{"compound": "Ba₂ScBiO₆", "space_group": "Fm3̄m", "method": "AK13", "mean electronic relative permittivity": 4.567, "long-wavelength refractive index (mean over directions)": 2.137, "birefringence (extraordinary less ordinary index)": 0.000}